compound	symmetry	system	functional	result
BaIn2O4	Fd-3m	-	PBEsol, harmonic	minimum PBEsol ω_opt at Γ (< 0 if imaginary) 95 cm-1; highest Γ-point phonon frequency without LO-TO splitting (PBEsol) 579 cm-1; lowest cell-doubling zone-boundary phonon frequency from PBEsol (imaginary frequencies given as negative) 41 cm-1; most negative phonon frequency (PBEsol, 0 if no imaginary modes) 0 cm-1; ω_max (PBEsol phonons) 579 cm-1; PBEsol mean phonon frequency ⟨ω⟩ 271 cm-1
NbOsSb	F-43m	element: Sb	PBEsol, harmonic	minimum PBEsol ω_opt at Γ (< 0 if imaginary) 189 cm-1; highest Γ-point phonon frequency without LO-TO splitting (PBEsol) 199 cm-1; lowest cell-doubling zone-boundary phonon frequency from PBEsol (imaginary frequencies given as negative) 95 cm-1; most negative phonon frequency (PBEsol, 0 if no imaginary modes) 0 cm-1; ω_max (PBEsol phonons) 258 cm-1; PBEsol mean phonon frequency ⟨ω⟩ 171 cm-1
ReAlGe	I4mm	element: Ge	PBEsol, harmonic	minimum PBEsol ω_opt at Γ (< 0 if imaginary) 187 cm-1; highest Γ-point phonon frequency without LO-TO splitting (PBEsol) 392 cm-1; lowest cell-doubling zone-boundary phonon frequency from PBEsol (imaginary frequencies given as negative) 126 cm-1; most negative phonon frequency (PBEsol, 0 if no imaginary modes) 0 cm-1; ω_max (PBEsol phonons) 404 cm-1; PBEsol mean phonon frequency ⟨ω⟩ 225 cm-1
DyPd2Pb	Fm-3m	-	PBEsol, harmonic	minimum PBEsol ω_opt at Γ (< 0 if imaginary) 62 cm-1; highest Γ-point phonon frequency without LO-TO splitting (PBEsol) 124 cm-1; lowest cell-doubling zone-boundary phonon frequency from PBEsol (imaginary frequencies given as negative) 21 cm-1; most negative phonon frequency (PBEsol, 0 if no imaginary modes) 0 cm-1; ω_max (PBEsol phonons) 136 cm-1; PBEsol mean phonon frequency ⟨ω⟩ 85 cm-1
Ta2ReTc	Fm-3m	-	PBEsol, harmonic	minimum PBEsol ω_opt at Γ (< 0 if imaginary) 170 cm-1; highest Γ-point phonon frequency without LO-TO splitting (PBEsol) 225 cm-1; lowest cell-doubling zone-boundary phonon frequency from PBEsol (imaginary frequencies given as negative) 113 cm-1; most negative phonon frequency (PBEsol, 0 if no imaginary modes) 0 cm-1; ω_max (PBEsol phonons) 240 cm-1; PBEsol mean phonon frequency ⟨ω⟩ 170 cm-1
YTh3	R-3m	element: Y	PBEsol, harmonic	minimum PBEsol ω_opt at Γ (< 0 if imaginary) 37 cm-1; highest Γ-point phonon frequency without LO-TO splitting (PBEsol) 123 cm-1; lowest cell-doubling zone-boundary phonon frequency from PBEsol (imaginary frequencies given as negative) 21 cm-1; most negative phonon frequency (PBEsol, 0 if no imaginary modes) 0 cm-1; ω_max (PBEsol phonons) 138 cm-1; PBEsol mean phonon frequency ⟨ω⟩ 83 cm-1
Li9Y	R-3m	element: Y	PBEsol, harmonic	minimum PBEsol ω_opt at Γ (< 0 if imaginary) 31 cm-1; highest Γ-point phonon frequency without LO-TO splitting (PBEsol) 314 cm-1; lowest cell-doubling zone-boundary phonon frequency from PBEsol (imaginary frequencies given as negative) 12 cm-1; most negative phonon frequency (PBEsol, 0 if no imaginary modes) 0 cm-1; ω_max (PBEsol phonons) 320 cm-1; PBEsol mean phonon frequency ⟨ω⟩ 198 cm-1
NaSm(CO3)2	R-3	-	PBEsol, harmonic	minimum PBEsol ω_opt at Γ (< 0 if imaginary) 58 cm-1; highest Γ-point phonon frequency without LO-TO splitting (PBEsol) 1424 cm-1; lowest cell-doubling zone-boundary phonon frequency from PBEsol (imaginary frequencies given as negative) -42 cm-1; most negative phonon frequency (PBEsol, 0 if no imaginary modes) -42 cm-1; ω_max (PBEsol phonons) 1540 cm-1
Zn3Te	Pm-3m	-	PBEsol, harmonic	minimum PBEsol ω_opt at Γ (< 0 if imaginary) -84 cm-1; highest Γ-point phonon frequency without LO-TO splitting (PBEsol) 130 cm-1; lowest cell-doubling zone-boundary phonon frequency from PBEsol (imaginary frequencies given as negative) -60 cm-1; most negative phonon frequency (PBEsol, 0 if no imaginary modes) -84 cm-1; ω_max (PBEsol phonons) 137 cm-1
Li3OF	R-3m	-	PBEsol, harmonic	minimum PBEsol ω_opt at Γ (< 0 if imaginary) 79 cm-1; highest Γ-point phonon frequency without LO-TO splitting (PBEsol) 641 cm-1; lowest cell-doubling zone-boundary phonon frequency from PBEsol (imaginary frequencies given as negative) 47 cm-1; most negative phonon frequency (PBEsol, 0 if no imaginary modes) -55 cm-1; ω_max (PBEsol phonons) 705 cm-1
CaScTcH6	F-43m	element: Sc	PBEsol, harmonic	minimum PBEsol ω_opt at Γ (< 0 if imaginary) 151 cm-1; highest Γ-point phonon frequency without LO-TO splitting (PBEsol) 1773 cm-1; lowest cell-doubling zone-boundary phonon frequency from PBEsol (imaginary frequencies given as negative) 104 cm-1; most negative phonon frequency (PBEsol, 0 if no imaginary modes) 0 cm-1; ω_max (PBEsol phonons) 1774 cm-1; PBEsol mean phonon frequency ⟨ω⟩ 733 cm-1
PrCdCo2O6	R32	-	PBEsol, harmonic	minimum PBEsol ω_opt at Γ (< 0 if imaginary) 39 cm-1; highest Γ-point phonon frequency without LO-TO splitting (PBEsol) 599 cm-1; lowest cell-doubling zone-boundary phonon frequency from PBEsol (imaginary frequencies given as negative) -27 cm-1; ω_max (PBEsol phonons) 599 cm-1
LaAu2Al2	I4/mmm	element: Au	PBEsol, harmonic	minimum PBEsol ω_opt at Γ (< 0 if imaginary) 67 cm-1; highest Γ-point phonon frequency without LO-TO splitting (PBEsol) 290 cm-1; lowest cell-doubling zone-boundary phonon frequency from PBEsol (imaginary frequencies given as negative) 42 cm-1; most negative phonon frequency (PBEsol, 0 if no imaginary modes) 0 cm-1; ω_max (PBEsol phonons) 300 cm-1; PBEsol mean phonon frequency ⟨ω⟩ 155 cm-1
antiperovskite La3InC	-	-	PBEsol, harmonic	minimum PBEsol ω_opt at Γ (< 0 if imaginary) -161 cm-1; highest Γ-point phonon frequency without LO-TO splitting (PBEsol) 131 cm-1; lowest cell-doubling zone-boundary phonon frequency from PBEsol (imaginary frequencies given as negative) -95 cm-1; most negative phonon frequency (PBEsol, 0 if no imaginary modes) -161 cm-1; ω_max (PBEsol phonons) 383 cm-1
Ra2PdZrO6	Fm-3m	-	PBEsol, harmonic	minimum PBEsol ω_opt at Γ (< 0 if imaginary) 100 cm-1; highest Γ-point phonon frequency without LO-TO splitting (PBEsol) 705 cm-1; lowest cell-doubling zone-boundary phonon frequency from PBEsol (imaginary frequencies given as negative) 76 cm-1; most negative phonon frequency (PBEsol, 0 if no imaginary modes) 0 cm-1; ω_max (PBEsol phonons) 711 cm-1; PBEsol mean phonon frequency ⟨ω⟩ 296 cm-1